Relaxed structures from a DFT study of In on B's site at the B core of the 30° Shockley partial in BP (F-43m)

They can include metastable forms and reference structures, such as a clean host or a free molecule. Learned potentials proposed many of the starting structures, and made any amorphous part.

The defect in the dipole's cell (B287InP288), relaxed in r2SCAN:
576
Lattice="17.1489 -15.7539 0.7958 16.2748 15.7539 -0.6512 0 0 12.8304" pbc="T T T"
P 10.006 7.534 -0.253
B 11.882 8.179 -0.157
B 22.994 8.193 -0.193
B 13.818 2.939 -0.05
P 13.773 4.901 -0.104
P 19.336 4.908 -0.082
B 15.626 5.556 -0.082
B 21.172 5.572 -0.123
P 15.611 7.52 -0.094
P 21.156 7.526 -0.132
B 17.464 8.174 -0.089
P 17.472 10.137 -0.067
P 11.905 10.154 -0.14
B 13.779 10.801 -0.076
B 19.322 10.789 -0.084
P 17.543 2.287 -0.015
B 19.377 2.948 -0.04
P 13.829 12.771 -0.009
P 19.349 12.752 -0.033
B 15.7 13.429 0.013
P 10.334 -0.367 0.145
P 15.788 -0.335 0.083
B 12.126 0.313 0.073
B 17.617 0.323 0.063
B 10.366 -2.343 0.242
B 21.443 -2.283 0.197
P 24.923 -2.977 0.289
B 8.578 -5.024 0.381
B 25.218 -4.93 0.414
P 8.581 -3.114 0.376
P 6.72 -5.627 0.471
B 4.91 -2.348 0.575
In 27.118 -2.237 0.714
P 4.96 -0.353 0.706
B 3.179 0.331 0.79
P 32.971 -0.336 0.932
B 31.157 0.339 0.98
P 3.364 2.308 0.959
B 5.264 2.949 1.032
P 5.302 4.918 1.1
P 27.414 0.034 1.19
B 27.604 3.051 1.247
P 27.621 4.986 1.268
B 7.186 5.546 1.254
B 9.068 8.209 1.315
P 9.144 2.239 1.429
P 25.745 2.466 1.438
P 10.963 4.897 1.42
B 23.932 5.618 1.381
P 23.922 7.555 1.385
B 11.002 2.926 1.487
B 22.14 2.969 1.506
P 16.561 4.903 1.531
P 22.105 4.928 1.469
B 12.828 5.552 1.48
B 18.406 5.559 1.522
P 12.819 7.52 1.466
P 18.389 7.518 1.511
B 14.682 8.175 1.506
B 20.233 8.173 1.483
P 14.698 10.143 1.531
P 20.234 10.127 1.5
B 16.558 10.798 1.548
P 7.675 -0.541 1.599
B 20.4 0.333 1.638
P 14.763 2.283 1.579
P 20.316 2.296 1.564
B 16.606 2.941 1.577
P 16.603 12.765 1.608
B 18.457 13.424 1.598
P 13.024 -0.344 1.71
P 18.57 -0.33 1.669
P 24.079 -0.265 1.657
B 9.384 0.291 1.715
B 14.854 0.321 1.678
P 14.968 -13.424 1.761
B 16.825 -12.769 1.751
P 16.867 -10.804 1.809
B 18.727 -10.156 1.824
P 18.739 -8.188 1.847
B 15.035 -7.525 1.845
P 15.017 -5.567 1.832
B 16.86 -4.913 1.82
P 11.287 -2.978 1.848
P 16.814 -2.951 1.773
B 13.109 -2.306 1.787
B 18.653 -2.294 1.769
B 13.19 -10.127 1.86
P 13.19 -8.176 1.875
B 20.6 -7.541 1.885
P 20.588 -5.569 1.868
B 11.318 -4.936 1.888
B 22.447 -4.908 1.924
P 22.37 -2.927 1.878
B 24.2 -2.237 1.909
P 24.347 -8.218 2.024
B 9.496 -7.557 1.973
P 9.49 -5.617 1.977
B 7.651 -2.436 1.966
B 25.733 0.627 2.021
P 26.229 -5.549 2.086
B 5.801 -4.981 2.098
P 5.814 -3.037 2.13
B 28.15 -4.976 2.288
B 6.03 0.295 2.28
B 30.142 -2.312 2.449
P 2.272 -0.343 2.377
B 0.456 0.332 2.425
P 28.336 -3.044 2.569
P 30.26 -0.318 2.582
P 6.214 2.258 2.628
B 28.511 0.429 2.709
P 28.533 2.399 2.819
B 8.131 2.865 2.94
P 8.132 4.866 2.902
B 26.697 5.633 2.895
B 24.826 3.156 3.006
P 24.833 5.045 2.991
B 10.005 5.543 2.989
P 10.008 7.531 2.958
B 23.001 8.185 3.017
P 11.96 2.273 3.138
P 23.053 2.342 3.118
P 13.771 4.899 3.105
P 19.34 4.907 3.125
B 15.625 5.555 3.126
B 21.178 5.57 3.084
P 15.612 7.52 3.114
P 21.159 7.525 3.075
B 11.891 8.154 3.069
B 17.466 8.174 3.118
P 11.91 10.115 3.093
P 17.477 10.138 3.14
B 13.782 10.798 3.142
B 19.329 10.793 3.122
B 23.089 0.357 3.212
P 17.549 2.287 3.191
B 13.813 2.935 3.159
B 19.383 2.947 3.167
P 13.873 12.773 3.234
P 19.366 12.757 3.172
B 15.723 13.429 3.248
P 17.729 -13.436 3.343
P 15.805 -0.334 3.286
P 21.297 -0.315 3.278
B 12.066 0.312 3.302
B 17.636 0.324 3.266
B 19.601 -12.776 3.366
B 14.091 -12.731 3.399
P 14.111 -10.78 3.445
P 19.65 -10.81 3.429
B 15.956 -10.136 3.424
P 15.962 -8.178 3.445
B 17.811 -7.529 3.447
P 17.795 -5.567 3.434
B 14.087 -4.916 3.436
P 14.045 -2.957 3.392
P 19.586 -2.949 3.405
B 15.878 -2.297 3.366
B 21.417 -2.28 3.429
P 10.232 -0.374 3.374
B 21.523 -10.167 3.487
P 21.542 -8.192 3.505
B 12.265 -7.529 3.492
P 12.251 -5.578 3.48
B 19.644 -4.914 3.453
B 10.351 -2.329 3.454
P 10.425 -8.188 3.554
B 23.414 -7.541 3.594
P 23.416 -5.551 3.559
B 8.554 -4.959 3.594
B 25.294 -4.873 3.645
P 8.541 -2.999 3.591
P 25.312 -2.877 3.588
P 6.718 -5.621 3.68
B 4.944 -2.35 3.78
P 5.081 -0.372 3.888
B 25.798 0.561 3.888
B 27.262 -2.258 3.983
B 3.252 0.322 3.969
P 27.485 -0.274 4.207
P 32.958 -0.334 4.168
B 31.142 0.344 4.219
P 3.378 2.304 4.159
B 5.272 2.942 4.228
P 5.309 4.917 4.302
B 27.614 3.064 4.434
P 25.793 2.416 4.493
P 27.622 4.993 4.474
B 7.19 5.547 4.458
B 9.07 8.208 4.526
P 9.118 2.228 4.645
P 10.958 4.889 4.63
B 23.928 5.627 4.622
P 23.92 7.561 4.614
B 10.989 2.916 4.697
B 22.134 2.972 4.727
P 16.563 4.902 4.737
P 22.102 4.931 4.687
B 12.828 5.539 4.694
B 18.407 5.558 4.727
P 12.823 7.504 4.678
P 18.389 7.517 4.717
B 14.684 8.169 4.715
B 20.233 8.171 4.69
P 14.703 10.137 4.739
P 20.233 10.124 4.709
P 24.179 -0.262 4.758
P 14.766 2.281 4.782
P 20.31 2.298 4.782
B 16.607 2.94 4.782
B 16.565 10.795 4.756
P 16.624 12.762 4.82
B 18.474 13.423 4.806
P 13.041 -0.343 4.898
P 18.56 -0.33 4.894
B 14.864 0.32 4.871
B 20.384 0.334 4.87
P 14.971 -13.423 4.979
B 16.827 -12.766 4.966
P 16.868 -10.801 5.019
B 18.728 -10.15 5.034
P 15.016 -5.567 5.042
B 16.859 -4.913 5.029
P 11.29 -2.979 5.048
P 16.809 -2.951 4.985
B 13.111 -2.305 4.988
B 18.645 -2.294 4.983
B 9.275 0.279 4.984
B 13.19 -10.125 5.067
P 13.191 -8.175 5.084
P 18.743 -8.184 5.055
B 15.034 -7.524 5.053
B 20.606 -7.533 5.093
P 20.599 -5.561 5.073
B 11.319 -4.936 5.09
B 22.463 -4.896 5.127
P 22.432 -2.919 5.055
B 24.305 -2.223 5.09
P 24.353 -8.214 5.231
B 9.496 -7.556 5.172
P 9.491 -5.618 5.167
P 26.232 -5.552 5.298
B 5.797 -4.985 5.31
B 7.626 -2.429 5.263
P 5.803 -3.044 5.355
B 28.116 -4.925 5.464
P 28.15 -2.937 5.572
B 30.056 -2.305 5.62
P 2.304 -0.343 5.565
B 0.488 0.335 5.616
B 5.915 0.314 5.553
P 7.615 -0.537 5.666
P 30.165 -0.318 5.804
P 6.19 2.271 5.849
B 28.317 0.372 5.891
P 28.471 2.35 6.004
P 8.128 4.87 6.111
B 26.701 5.621 6.102
B 8.121 2.874 6.151
B 24.9 2.973 6.19
P 24.87 4.945 6.186
B 10.005 5.542 6.197
P 10.007 7.53 6.162
B 22.993 8.196 6.227
P 11.97 2.272 6.342
P 23.081 2.317 6.317
P 13.777 4.89 6.311
P 19.335 4.909 6.334
B 15.628 5.552 6.333
B 21.171 5.573 6.294
P 15.616 7.516 6.321
P 21.156 7.527 6.284
B 11.883 8.173 6.256
B 17.468 8.171 6.326
P 17.478 10.134 6.348
P 11.9 10.152 6.274
B 13.776 10.802 6.339
B 19.326 10.788 6.331
B 23.223 0.36 6.395
P 17.542 2.287 6.4
B 13.821 2.932 6.365
B 19.375 2.949 6.376
P 13.83 12.773 6.407
P 19.361 12.752 6.383
B 15.705 13.43 6.43
P 17.741 -13.435 6.547
P 15.786 -0.335 6.497
P 21.372 -0.317 6.464
B 12.126 0.311 6.488
B 17.615 0.324 6.477
B 14.056 -12.76 6.605
B 19.611 -12.777 6.569
P 19.654 -10.811 6.633
B 15.947 -10.147 6.632
P 17.797 -5.567 6.639
B 14.081 -4.917 6.645
P 14.037 -2.957 6.601
P 19.607 -2.946 6.6
B 15.866 -2.297 6.573
B 21.461 -2.281 6.616
P 10.334 -0.368 6.56
P 14.095 -10.797 6.653
B 21.527 -10.17 6.692
P 15.958 -8.184 6.652
P 21.544 -8.193 6.711
B 12.261 -7.532 6.7
B 17.811 -7.531 6.654
P 12.245 -5.579 6.689
B 19.651 -4.912 6.656
B 10.366 -2.343 6.658
P 10.418 -8.188 6.763
B 23.415 -7.541 6.8
P 23.415 -5.55 6.766
B 8.578 -5.023 6.797
P 8.581 -3.113 6.791
P 25.292 -2.862 6.805
P 6.72 -5.625 6.889
B 25.287 -4.868 6.851
B 4.918 -2.348 6.99
B 27.214 -2.255 7.14
P 4.963 -0.353 7.122
B 3.182 0.333 7.206
P 32.972 -0.335 7.346
B 31.156 0.339 7.393
P 3.367 2.31 7.374
B 5.265 2.95 7.447
P 27.371 -0.283 7.516
P 5.304 4.92 7.515
B 27.6 3.03 7.656
P 27.617 4.972 7.681
B 7.187 5.548 7.667
B 9.069 8.203 7.73
P 9.144 2.237 7.844
P 25.769 2.397 7.837
P 10.964 4.893 7.834
B 23.932 5.612 7.798
P 23.922 7.553 7.802
B 11.002 2.924 7.902
B 22.139 2.969 7.921
P 16.562 4.902 7.947
P 22.104 4.927 7.884
B 12.831 5.542 7.889
B 18.406 5.558 7.938
P 12.824 7.505 7.867
P 18.39 7.517 7.927
B 14.684 8.171 7.917
B 20.234 8.173 7.9
P 14.701 10.14 7.939
P 20.236 10.127 7.917
P 7.675 -0.542 8.015
P 14.763 2.281 7.995
P 20.314 2.297 7.978
B 16.605 2.94 7.992
B 16.562 10.796 7.959
P 16.618 12.764 8.013
B 18.467 13.423 8.007
P 13.023 -0.344 8.126
P 18.567 -0.33 8.082
P 24.072 -0.276 8.077
B 9.385 0.291 8.13
B 14.853 0.32 8.094
B 20.397 0.333 8.05
P 14.971 -13.43 8.176
B 16.827 -12.769 8.166
P 16.867 -10.806 8.224
B 18.728 -10.155 8.239
P 15.015 -5.57 8.246
B 16.857 -4.915 8.233
P 16.808 -2.952 8.183
B 13.108 -2.306 8.203
B 18.645 -2.295 8.175
B 13.185 -10.135 8.275
P 13.188 -8.182 8.29
P 18.741 -8.188 8.261
B 15.032 -7.529 8.259
B 20.603 -7.538 8.299
P 20.593 -5.567 8.279
B 11.317 -4.936 8.304
B 22.453 -4.905 8.333
P 11.286 -2.978 8.264
P 22.415 -2.932 8.264
B 24.273 -2.237 8.317
P 24.351 -8.216 8.438
B 9.495 -7.555 8.39
P 9.488 -5.616 8.394
B 7.653 -2.436 8.383
B 25.761 0.532 8.408
P 26.231 -5.559 8.497
B 5.801 -4.979 8.515
P 5.817 -3.036 8.547
B 28.118 -4.935 8.657
P 28.153 -2.951 8.695
B 6.031 0.295 8.695
B 30.068 -2.313 8.809
P 2.273 -0.343 8.791
B 0.456 0.333 8.838
P 30.248 -0.332 8.982
P 6.214 2.257 9.043
B 28.467 0.34 9.066
P 28.515 2.338 9.201
P 8.131 4.864 9.315
B 26.695 5.626 9.303
B 8.13 2.864 9.354
B 24.839 3.113 9.405
P 24.839 5.016 9.396
B 10.005 5.539 9.402
P 10.006 7.525 9.366
B 11.89 8.149 9.445
B 23 8.185 9.431
P 23.052 2.334 9.528
P 13.77 4.899 9.519
P 19.34 4.907 9.54
B 15.625 5.555 9.541
B 21.178 5.57 9.499
P 15.612 7.52 9.528
P 21.159 7.525 9.491
B 17.465 8.174 9.533
P 11.912 10.105 9.455
B 13.78 10.796 9.543
B 19.328 10.793 9.537
B 23.078 0.355 9.624
P 11.96 2.273 9.554
P 17.548 2.287 9.606
B 13.813 2.935 9.575
B 19.383 2.946 9.582
P 17.476 10.138 9.554
P 13.864 12.772 9.595
P 19.366 12.757 9.587
B 15.72 13.427 9.624
P 15.804 -0.335 9.702
P 21.289 -0.318 9.686
B 12.066 0.312 9.718
B 17.635 0.324 9.681
P 17.73 -13.437 9.757
B 14.076 -12.758 9.806
B 19.602 -12.777 9.78
P 19.649 -10.812 9.843
B 15.949 -10.147 9.838
P 17.791 -5.571 9.845
P 14.045 -2.958 9.807
P 19.578 -2.953 9.796
B 15.877 -2.297 9.779
B 21.406 -2.286 9.804
P 10.232 -0.374 9.79
P 14.101 -10.797 9.858
B 21.522 -10.17 9.901
P 15.957 -8.185 9.858
P 21.539 -8.196 9.919
B 12.263 -7.532 9.905
B 17.807 -7.534 9.86
P 12.25 -5.58 9.895
B 14.086 -4.918 9.851
B 19.639 -4.919 9.86
B 10.351 -2.329 9.87
P 10.424 -8.194 9.967
B 23.41 -7.546 10.007
P 23.408 -5.559 9.97
B 8.553 -4.958 10.01
B 25.284 -4.883 10.05
P 8.541 -2.999 10.008
P 25.285 -2.887 9.998
P 6.718 -5.621 10.096
B 4.944 -2.35 10.196
B 27.243 -2.279 10.265
P 5.08 -0.372 10.303
B 25.796 0.518 10.295
B 3.251 0.321 10.383
P 27.481 -0.303 10.62
P 32.951 -0.338 10.573
B 31.13 0.337 10.626
P 3.376 2.301 10.573
B 5.27 2.939 10.643
P 5.306 4.913 10.717
B 27.611 3.045 10.824
P 25.793 2.385 10.905
P 27.619 4.98 10.875
B 7.187 5.542 10.872
B 9.065 8.2 10.937
P 10.957 4.892 11.045
B 23.931 5.616 11.026
P 23.922 7.554 11.023
P 9.118 2.229 11.06
B 10.989 2.917 11.112
B 22.135 2.969 11.139
P 22.103 4.928 11.1
B 12.825 5.549 11.103
B 18.406 5.558 11.143
P 12.818 7.518 11.082
P 18.388 7.518 11.133
B 14.682 8.173 11.127
B 20.231 8.171 11.106
P 14.699 10.141 11.148
P 20.231 10.125 11.125
P 24.153 -0.278 11.165
P 14.766 2.283 11.198
P 20.311 2.296 11.195
B 16.607 2.941 11.197
P 16.562 4.903 11.153
B 16.56 10.797 11.167
P 16.608 12.763 11.222
B 18.463 13.422 11.215
P 13.041 -0.342 11.314
P 18.559 -0.331 11.308
B 14.864 0.321 11.288
B 20.382 0.332 11.282
P 14.967 -13.429 11.388
B 16.823 -12.77 11.377
P 16.864 -10.806 11.433
B 18.724 -10.156 11.448
B 16.858 -4.915 11.443
P 16.811 -2.952 11.396
P 22.353 -2.936 11.426
B 13.113 -2.305 11.404
B 18.648 -2.295 11.39
B 24.175 -2.251 11.436
B 9.274 0.279 11.399
B 13.188 -10.132 11.478
P 13.189 -8.18 11.497
P 18.737 -8.19 11.468
B 15.033 -7.527 11.467
B 20.597 -7.544 11.506
P 15.015 -5.569 11.456
P 20.583 -5.573 11.484
B 11.32 -4.937 11.504
B 22.439 -4.915 11.532
P 11.291 -2.979 11.464
P 24.346 -8.223 11.645
B 9.496 -7.559 11.584
P 9.491 -5.62 11.581
P 26.221 -5.565 11.699
B 5.795 -4.985 11.726
P 28.298 -3.077 11.691
B 7.625 -2.429 11.679
B 28.14 -5 11.824
P 5.801 -3.044 11.771
B 30.105 -2.318 11.987
P 2.3 -0.344 11.977
B 0.482 0.33 12.027
B 5.914 0.313 11.968
P 7.614 -0.537 12.082
P 30.163 -0.321 12.215
B 28.336 0.422 12.299
P 6.189 2.271 12.265
P 28.486 2.386 12.399
P 8.127 4.871 12.527
B 26.703 5.616 12.51
B 8.12 2.875 12.567
B 24.895 2.98 12.6
P 24.869 4.947 12.594
B 10.004 5.545 12.612
P 23.079 2.317 12.73
B 23.219 0.36 12.809
P 11.97 2.275 12.757
P 21.368 -0.318 12.879
P 17.735 -13.439 12.961
B 19.605 -12.783 12.983
B 14.066 -12.745 13.014
P 19.647 -10.819 13.048
B 15.95 -10.142 13.047
P 14.04 -2.957 13.016
P 19.598 -2.947 13.016
B 15.873 -2.297 12.989
P 14.1 -10.788 13.066
B 21.517 -10.183 13.107
P 15.959 -8.181 13.067
P 21.528 -8.213 13.126
B 12.262 -7.533 13.113
B 17.81 -7.531 13.069
P 12.246 -5.579 13.103
P 17.796 -5.567 13.055
B 14.083 -4.917 13.06
B 19.647 -4.914 13.072
P 10.42 -8.191 13.175
B 23.388 -7.574 13.216
P 23.374 -5.605 13.179
